Computed values

1. silver scandium telluride (AgScTe₂) [P3m1, no. 156]: r²SCAN+rVV10 G 14 GPa, Young modulus 38 GPa
2. rock salt tin telluride: HSE hole Fermi surface complexity factor (HSE06) 4.0, m_h* in the lightest direction (HSE06) 0.04 m_e, HSE06 hole effective mass along the heaviest direction 0.04 m_e, smallest HSE06 direct gap between the top two valence bands near the band edge 1.84 eV, assured p-type complexity factor at the HSE06 level 4.0, assured valence-band density of states effective mass at the HSE06 level 0.11 m_e
3. cobalt nickel boride (CoNiB₂) [Amm2, no. 38]: r²SCAN atomic volume 8 Å3/atom
4. CsLiV2Si4O12 [C2/m], temperature: 300: Boltzmann equation in PET-OMat, on a structure that the potential relaxed and DFT didn't (remark: without scattering by spins) BTE-calculated LTC along the b axis at 300 K using a machine-learning force field (MLFF) 11.18 W/(m·K), lattice thermal conductivity κ_L in the c direction at 300 K from the phonon BTE with a machine learning interatomic potential 1.15 W/(m·K)
5. rhombohedral germanium selenide, temperature: 300, bands: hse06, carriers: holes, doping: 19: perturbation theory (r²SCAN) high-frequency dielectric constant ε_∞ used in the AMSET calculation 24.9
6. scheelite-type lead tungstate [I4₁/a, no. 88]: r²SCAN ρ_calc 8.36 g/cc, energy relative to competing phases -66 meV atom⁻¹, atomisation energy per atom 5.78 eV per atom [experiment: density 8.24 g/cm³ (stolzite, tetragonal, 298 K)]
7. hafnium zirconium boride (Hf₃ZrB₄) [Pm, no. 6]: r²SCAN magnetization M 0.0 μB/atom
8. CdSb2O4 [P42/mbc], temperature: 300: Boltzmann equation in r²SCAN Tr(κ_L)/3 at 300 K from DFT (r2SCAN) and the Boltzmann transport equation 2.02 W/(m·K), smallest eigenvalue of the κ_L tensor at 300 K (r2SCAN-BTE) 1.71 W/(m·K), ratio of maximum to minimum directional lattice thermal conductivity at 300 K from the Boltzmann transport equation with the r2SCAN functional 1.55, average phonon broadening relative to mode frequency at 300 K from the BTE with the r2SCAN functional 3.01 %, Wigner coherence term as a fraction of the total lattice thermal conductivity at 300 K (r2SCAN, Boltzmann transport) 15.32 %
9. Ca₂Sr₂As₂O [I4/mmm, no. 139]: Meep, on r²SCAN with the gap of HSE06 extinction ratio of the wire grid at 248 nm 27.6 dB, wire grid polarizer transmission (248 nm) 46 %
10. Sr2PbTiO6 [P21/c]: r²SCAN (remark: or more) hole effective mass in the heaviest direction 50 m_e
11. Hf-Co-Cu-Sn compound Hf₂CoCuSn₂ [P4̄m2, no. 115]: HSE calculated E_gap 0.4 eV
12. potassium neptunium oxide (K₂NpO₄) [I4/mmm, no. 139]: r²SCAN+U maximum atomic magnetic moment μ_max 0.95 μB, μ_0M_s 0.00 T, ferromagnetic stabilization energy relative to the lowest competing magnetic order -15 meV per magnetic atom
13. Y3Cu8MgO16 [P1]: HSE ρ_calc 5.91 g/cc, energy relative to competing phases 63 meV atom⁻¹
14. magnesium mercury sulfide (MgHgS₂) [R3̄m, no. 166]: HSE magnetization M 0.0 μB/atom
15. SnGeTe2 [P2/m]: r²SCAN's bands fitted to HSE06's (with spin-orbit coupling) E_g of the adopted band structure in HSE06 with spin-orbit interaction 0.31 eV
16. BeAg₂GeTe₄ [I4̄, no. 82], temperature: 600, bands: hse06, carriers: electrons, doping: 19: strained cells' stresses (r²SCAN+rVV10) longitudinal elastic constant supplied to AMSET 76 GPa
17. Te3Se [P3121]: HSE calculated minimum direct band gap 0.56 eV
18. barium tantalum niobium oxide (BaTaNbO₆) [P6₃, no. 173]: r²SCANh electronic dielectric constant 3.68, minimum optical phonon frequency at q = 0 47 cm-1, maximum zone-center phonon frequency with LO-TO splitting 795 cm-1
19. InZn₂PN₄ [Pmn2₁, no. 31]: r²SCAN G 89 GPa, Young modulus 229 GPa
20. Ti₃Po₂O₁₀ [P4̄m2, no. 115]: HSE magnetization M 0.0 μB/atom
21. Al4CO4 [Cmc21]: HSE calculated minimum direct band gap 5.31 eV
22. niobium vanadium oxide (NbV₃O₈) [Immm, no. 71]: r²SCAN+U calculated E_gap 0.2 eV
23. indium vanadium oxide (InV₃O₉) [C2/m, no. 12], (101̄) face: r²SCAN+rVV10 surface formation energy 0.7 J/m²
24. lithium copper sulfide (Li₂Cu₅S₅) [C2, no. 5]: r²SCAN ρ_calc 4.34 g/cc, atomisation energy per atom 3.68 eV per atom, density of states at the Fermi level 0.537 per eV per atom
25. strontium yttrium telluride (SrY₂Te₄) [P2/m, no. 10]: AMSET without the carriers' screening of phonons (r²SCAN's bands fitted to HSE06's, with spin-orbit coupling) μ_h (AMSET, 600 K) 17 cm2/V·s, maximum p-type power factor at 600 K from AMSET 4.5 μW/(cm K²), thermoelectric power from AMSET for 10¹⁹ holes/cm³ at 600 K 289 μV K⁻¹, maximum p-type thermoelectric figure of merit at 600 K (assumed κ_L) 0.18, hole drift mobility along the second-best axis at T = 600 K from AMSET 21 cm2/V·s, polar optical phonon scattering rate of holes in the pure crystal at 600 K 227.1 per ps
26. Ta-Al-Sn compound Ta₆AlSn [Pm3̄, no. 200], (210) face: GGA-PBEsol surface formation energy 2.3 J/m²
27. Al₆O₁₉P₄ [C2, no. 5]: PBE0 calculated minimum direct band gap 7.66 eV, ρ_calc 2.58 g/cc, energy relative to competing phases 43 meV atom⁻¹
28. thallium cadmium telluride (Tl₂Cd₃Te₄) [Pnma, no. 62]: HSE calculated E_gap 1.6 eV
29. cesium zinc indium telluride (CsZnInTe₃) [C2/c, no. 15]: r²SCAN atomic volume 39 Å3/atom
30. AlCrV2O8 [P-1]: HSE06, on the structure from r²SCAN+U, of the electrons alone, at long wavelengths n 2.233, optical anisotropy Δn 0.167
31. InCs₂Se₂I [I4̄m2, no. 119]: r²SCAN+rVV10 ρ_calc 5.03 g/cc, energy relative to competing phases 52 meV atom⁻¹, atomisation energy per atom 3.15 eV per atom
32. CoNi [R-3m]: r²SCAN maximum atomic magnetic moment μ_max 1.97 μB, μ_0M_s 1.40 T, unsigned degree of spin polarisation at E_F 73 %, ferromagnetic stabilization energy relative to the lowest competing magnetic order 94 meV per magnetic atom [experiment: Co0.5Ni0.5 (alloy, Fm-3m): saturation moment per atom 1.14 μB; CoNi (Fm-3m): ordered moment 1.8 μB (for Co, neutron diffraction)]